Calculated properties

## monoclinic ZrO2, manganese incorporated on the zirconium sublattice, charge -1, spin 2, about C1 symmetry, nucleus: Zr with 7 O at 2.05 to 2.28 Å, 3.13 Å from the atom with the most spin
PBEsol on HSE06 geometries results
remark: not checked against measurements
⁹¹Zr quadrupole coupling constant C_Q: -23.8 MHz